Calculated properties

| compound | space group | system | functional | remark | result | measured |
|---|---|---|---|---|---|---|
| SnO2 | P42/nmc | at 2 GPa | DFT (PBE) | without LO-TO splitting | highest zone-center phonon 691 cm-1 | SnO2 (rutile, P42/mnm) at ambient pressure: highest zone-centre phonon = 782 cm⁻¹ (single crystal, B2g) |
| pyrite-type CdSe2 | - | biaxially strained by +2% in the (001) plane, cell otherwise fixed | HSE06@PBE | - | computed band gap 1.4 eV | - |
| InCa3 | Fm-3m | - | DFT (PBEsol) | without LO-TO splitting | highest zone-center phonon 186 cm-1 | - |
| NbOsO4 | Cmmm | +1% uniaxial strain along [100] | r2SCAN meta-GGA | - | mean transverse strain -0.354 % | - |
| ordered Sn0.5Si0.5Se2 | C2 | +1% (001) biaxial strain | HSE06@PBE | - | computed smallest direct gap 1.769 eV | - |
| SrCaRu2O6 | I-42m | +1.5% uniaxial strain along [100] | DFT (PBE) | - | density of states within about 0.2 eV of the Fermi level 0.481 states/eV per atom; spin polarisation near the Fermi level -44.48 %; largest spin moment on one atom 1.326 μB; energy relative to the unstrained cell 1.294 meV/atom; uniaxial stress, positive in tension 2.389 GPa | - |
| SbFeNi2O6 | R3 | - | DFT (PBE) | - | volume 10 Å³/atom | - |
| CuCa2SbO4 | P4/mmm | - | MACE-MPA-0 (machine-learned potential) | - | formation energy -1.8 eV/atom | - |